| crystal | symmetry | case | method | remark | result | observed |
|---|---|---|---|---|---|---|
| Al3Sc | Pm-3m | free-standing 3.06 nm thick (100) film, 15 atomic layers, both faces Al-terminated, 300 K, current along [010], by projection on atomic spheres | r2SCAN | - | layer-resolved ballistic conductance fraction (layer 7 from the top, Al plane) 3.1 %; fraction of the ballistic conductance carried by layer 8 from the top (Al/Sc) 11.2 % | - |
| gaseous TeO2Br | - | name: bromodioxotellurium | PBE0-D3(BJ)//ωB97X-D3(BJ) | not checked against measurements | ionisation energy (vertical) 10.56 eV; adiabatic ionization energy (rearranged cation) 9.47 eV; vertical electron affinity EA_v 3.95 eV; adiabatic electron affinity (AEA) 4.27 eV; anion VDE 4.44 eV | - |
| the gas-phase reaction Mn(iPr-amd)2 + NH3 → Mn(NH2)(iPr-amd) + HiPr-amd | - | iPr-amd: N,N'-diisopropylacetamidinato | ωB97M(2)//PBE0-D3(BJ) | not checked against measurements | reaction enthalpy ΔHr at T = 298 K 96.5 kJ/mol | - |
| dissociative electron attachment to gas-phase Bi(NH2) giving NH2⁻ and Bi | - | - | CCSD(T)//ωB97X-D3(BJ) | not checked against measurements | thermochemical threshold at 0 K 1.20 eV | - |
| Pca2_1 HfO2 (011) slab in vacuum (8 cation layers) | - | polar c axis, bare surfaces, positive and negative faces defined by the polarization before relaxation | LDA on r2SCAN+rVV10 geometries | not checked against measurements; the film left that phase as it relaxed, and what it became depends on the search | slab energy in excess of the bulk crystal divided by the total area of both surfaces 1.616 J m⁻²; energy with respect to the bulk monoclinic (P21/c) phase 516.8 meV per cation; vacuum level offset ΔE_vac (positive polar face minus negative polar face) 0.00 eV | - |
| O_i defect in amorphous In-Zn oxide, cation ratio In:Zn = 1:1 | - | at a site where it rests at charge 0 as a peroxide ion, with O bonded to In at 2.19 Å, In at 2.23 Å, In at 2.30 Å, and O bonded to Zn at 1.99 Å, In at 2.27 Å, Fermi level at the conduction band minimum, against ½O2 | DD-PBE0 | a learned potential made the glass; not checked against measurements, and a related check on crystals missed; one site in one model | charged-state formation energy (q = 0) 1.03 eV | - |
| Pca21-phase ZrO2 doped with 3.12% Y and 3.12% Sc (cation-site basis) and containing 1.56% compensating O vacancies (O-site basis) | - | fully relaxed, one Zr30YScO63 SQS, uniform switching through the tetragonal P4_2/nmc structure | LDA | not checked against measurements | ferroelectric switching barrier 26.8 meV per formula unit; energy of the switched state relative to the initial state, with the dopant sites unchanged 7.2 meV per formula unit; switched charge density along c divided by two (Ps) 51.5 μC/cm² | - |
| methylated amorphous SiO2 (a model of SiOCH), with 2.8 Si-CH3 and 1.4 OH per nm² | - | reaction O-H* + Ru(chd)(CO)3 → O-Ru(CO)3(chd·H)* (Ru(chd)(CO)3 = tricarbonyl(1,3-cyclohexadiene)ruthenium) at a full inhibitor layer of acetic acid (bound by AcOH + OH* → C2H3O2* + H2O; 0.7 per nm²), 1.45 nm² cell | optB88-vdW//r2SCAN+rVV10 | not checked against measurements; a higher saddle may lie on the way; an unconfirmed saddle; one patch of a glass that a learned potential made; the slab may have a lower form | transition-state level, with the zero of energy at the separated reactants 2.06 eV; reaction barrier from the adsorbed state 2.83 eV; change in transition-state energy on inhibition, inhibited minus uninhibited, most favourable site on each surface 1.68 eV | - |
| PdSn | Pnma | axes b < a < c | r2SCAN | - | length of lattice vector a 6.132 Å; cell parameter along the b axis 3.925 Å; c-axis lattice parameter 6.466 Å | a = 6.13 Å (oP8, on the paper's own axes) |
| CO adsorption complex on OH-covered amorphous InGaZnO4, with 6.9 OH groups/nm² | - | adsorbed without dissociation, 0.86/nm² | r2SCAN+rVV10 | one small patch, and a learned potential made the glass; the surface is metastable, as it has a lower form; at best metastable, as a reacted form is lower in r2SCAN+rVV10; a bond of the surface opens | sum of the net atomic Bader charges over the adsorbate 0.11 e; vacuum-level change caused by the adsorbate 0.33 eV | - |
| clean Rh(111) | - | surface Rh atom (bonded to 9 Rh, and to C of the adsorbate; 0.2 Å above the adsorbate-free surface's top heavy atom; one of 2 alike) beside intact adsorbed CoCp(CO)2, adsorption density 1.01 nm⁻² | RPBE ΔSCF on r2SCAN+rVV10 geometries | its lab check passed, but had no case like this; at best metastable, as a reacted form is lower | Rh 3d5/2 XPS peak position on a Fermi-referenced binding-energy scale calibrated with one measured line 307.30 eV; Rh 3d5/2 core-level shift with respect to the substrate line 0.08 eV | - |
| an O vacancy near the interface of amorphous HfO2 on amorphous InGa3Zn2O8 | - | 2.0 Å into the amorphous HfO2 from interface 1, total charge +2, reaction: H in the O vacancy + H on a nearby anion → the vacancy + H2 | HSE06 | one path at one site in one model; not checked against measurements | Ea,fwd 0.84 eV; back-reaction barrier, Eb,rev 0.61 eV; ΔE_rxn 0.23 eV | - |
| the reaction SiH* → H* + Si* on Si-terminated IrSi(011) (axes b < a < c) | - | - | optB88-vdW//rev-vdW-DF2 | the same calculation in rev-vdW-DF2 missed its lab check; no saddle, as the path falls straight to the products | barrier along the proposed path, relative to the adsorbed reactant 0.32 eV | - |
| splitting of chemisorbed CH3CH(CH3)CH(CH3)CH3 into adsorbed CH3CH(CH3)C(CH3)CH3 and a hydrogen adatom on Al-terminated RuAl(100) | - | - | r2SCAN+rVV10//rev-vdW-DF2 | not checked against measurements | reaction energy at infinite separation of the adsorbed species 0.57 eV | - |
| clean Cu(111) | - | Br atom (bonded to Ti, and to 2 Cu of the surface; one of 2 alike) of intact adsorbed TiBr4, adsorption density 1.14 nm⁻² | PBEsol ΔSCF on r2SCAN+rVV10 geometries | not checked against measurements | Br 3d5/2 XPS chemical shift referenced to Br bonded to Ti in the free TiBr4 molecule after addition of the adsorbate-free surface's work function -2.05 eV | - |
| magnesium monoxide (MgO) | Fm-3m, cubic | Sn substitutional on Mg (Sn_{Mg}), μi = μi(pure element) for every species | HSE06 | not checked against measurements | ΔHf (EF = E_VBM + Eg/2) 4.77 eV; favored charge state for the Fermi level at the gap center 2 e; formation energy (charge +2, Fermi level at VBM) -1.77 eV; formation energy (charge 0, Fermi level at VBM) 7.16 eV | - |
| polar orthorhombic (Pca21) HfO2 with Ce on 12.5% of the cation sites, with the dopants filling adjacent cation planes in turn, normal to the polar phase's c axis | - | stress-free, Hf28Ce4O64 cell | PBEsol | not checked against measurements | isotropic aggregate bulk modulus, (KV + KR)/2 214 GPa; shear modulus G (VRH) 102 GPa | - |
| freestanding (010)-oriented monoclinic ZrO2 (P21/c) thin film with a thickness of 5 cation layers | - | clean surface | r2SCAN+rVV10 | not checked against measurements; it may have no barrier to the lower form; only metastable | magnitude of the in-plane cation off-centering relative to the anions at the slab center 0.040 Å; magnitude of the out-of-plane cation–anion polar displacement at the film center 0.020 Å | - |
| monoclinic Hf0.5Zr0.5O2, space group P21/c, doped with scandium (6.25% of cation sites) and containing 1.56% compensating oxygen vacancies | - | in-plane cell vectors of the polar phase's (001) plane scaled by -3% biaxial strain, own orientation of lowest energy, one special quasi-random Hf15Zr15Sc2O63 cell | LDA | not checked against measurements | mean static relative permittivity at constant strain 17.2; static κ normal to the film at fixed strain, long axis out-of-plane, 2-fold axis in-plane 15.0; average high-frequency dielectric constant ε∞ 5.15; smallest principal static relative permittivity, strain-clamped 14.8; intermediate principal low-frequency dielectric constant at constant strain, ionic plus electronic 17.9; maximum principal value of the clamped static dielectric tensor (constant strain) 18.9 | - |
| gas-phase reaction HfCp2(OMe)2 → HfCp2(OMe) + OMe | - | - | a collision-limit estimate on ωB97M(2)//PBE0-D3(BJ) | not checked against measurements | upper-limit estimate of log10(k∞ / s⁻¹) at T = 200 °C -27.3; upper-limit estimate of log10(k∞ / s⁻¹) at T = 300 °C -19.2; upper-limit estimate of log10(k∞ / s⁻¹) at T = 400 °C -13.5 | - |
| β-Si3N4 | P63/m | Zn on Si's site, net spin 1 μB at charge -1 and 0 μB at charge -2 | DD-r2SCAN | - | offset ΔQ of the potential energy curve minima for charge states -1 and -2 1.18 amu^½ Å; maximum atomic displacement between charge states -1 and -2 0.10 Å | - |
| Sn adatom on free-standing O-doped 1H-TaS2 monolayer (one upper-face S replaced by O) | - | deposited from above, final relaxed position | rev-vdW-DF2 | the same calculation in r2SCAN+rVV10 missed its lab check | vertical displacement from the sheet midplane, upward positive 2.98 Å | - |
| CCCHCHCCO on the (111) surface of molybdenum | - | - | optB88-vdW//rev-vdW-DF2 | the same calculation in rev-vdW-DF2 missed its lab check | formation energy (gas-phase references: CH4, H2O, H2) 4.65 eV | - |
| the gas-phase reaction PBr → P + Br | - | - | a collision-limit estimate on ωB97M(2)//PBE0-D3(BJ) | not checked against measurements | upper-limit estimate of log10(k∞ / s⁻¹) at T = 200 °C -14.1; upper-limit estimate of log10(k∞ / s⁻¹) at T = 300 °C -9.1; upper-limit estimate of log10(k∞ / s⁻¹) at T = 400 °C -5.6 | - |